First-principles data

transition-state theory with Eckart tunneling on r2SCAN-D4//ωB97X-D3(BJ) run on gas-phase reaction HN(CH3)2 + SiH(OSiH3)3 → H2 + Si(OSiH3)3(N(CH3)2), second reactant: a molecular model of a hydride; surface modeled: silica (remark: not checked against measurements) finished: log10(k∞/cm³ molecule⁻¹ s⁻¹) at 100 °C = -29.4, log10(k∞/cm³ molecule⁻¹ s⁻¹) at 200 °C = -26.5, log10(k∞/cm³ molecule⁻¹ s⁻¹) at 300 °C = -24.5, log10(k∞/cm³ molecule⁻¹ s⁻¹) at 400 °C = -23.1
ωB97X-D3(BJ) run on gaseous Te(SiH3)2⁺, doublet, cation of: bis(silyl)tellurium finished: q_Hirshfeld(Te) = 0.42 e, Hirshfeld charge on each silyl ligand = 0.29 e, Hirshfeld spin density on Te = 0.89, Hirshfeld spin population on each silyl ligand = 0.06